Mn3CoSn8 (space group P422) by DFT-PBEsol (remark: doubtful) → density of states within about 0.4 eV of the Fermi level 0.690 states/eV per atom, spin polarisation near the Fermi level 3.14 %, shear modulus (Hill average) 58.25 GPa, Young's modulus (Hill average) 144.9 GPa, elastic constant C11 188.4 GPa, elastic constant C12 39.12 GPa
Hf3Zr5S4 (space group Cm) by optB88-vdW → density of states within about 0.4 eV of the Fermi level 0.431 states/eV per atom
HfScTi2P2 (space group P4mm) by GAM → density of states within about 0.4 eV of the Fermi level 0.563 states/eV per atom, energy of mixing from ScTiP and HfTiP in the P4/nmm structure 1.985 meV/atom
Sc4Mo4Sn3Ge (space group I4mm) by AM05 → density of states within about 0.4 eV of the Fermi level 0.784 states/eV per atom
Rh6CuNiAl4 (space group I4/mmm) by DFT-r2SCAN → density of states within about 0.4 eV of the Fermi level 0.505 states/eV per atom, spin polarisation near the Fermi level -26.07 %, largest spin moment on one atom 1.157 μB
SrCu2O3 (space group Cmmm), under 5 GPa pressure by DFT-PBEsol → density of states within about 0.4 eV of the Fermi level 0.297 states/eV per atom, highest zone-centre vibration of the computed cell 637.4 cm⁻¹
Pd9AlIn2 (space group Immm), (001) in-plane biaxial strain of +2.4%, no out-of-plane cell relaxation by TM → density of states within about 0.4 eV of the Fermi level 0.577 states/eV per atom
HfZr5C3N3 (space group P3m1) by DFT-PBEsol → density of states within about 0.4 eV of the Fermi level 0.261 states/eV per atom, shear modulus (Hill average) 145.7 GPa, Young's modulus (Hill average) 364.4 GPa, elastic constant C11 461.5 GPa, elastic constant C12 144.9 GPa, elastic constant C13 122.9 GPa